Crystal	System	Method	Remark	E$_{ads}$ (negative if bound) [eV]	Change in adsorption energy relative to the clean surface (positive = weaker binding) [eV]
C2H5-precovered Ru(0001) (4.9 C2H5 per nm²) with adsorbed RuF5	1.02 nm² of surface per periodic cell	RPBE//rev-vdW-DF2	the same calculation in rev-vdW-DF2 missed its lab check on clean surfaces; the layer rearranges into a higher form than its reference, and a lower one may exist; the layer has a lower arrangement that the search missed; the search may have missed a lower arrangement of the layer	-2.09	0.73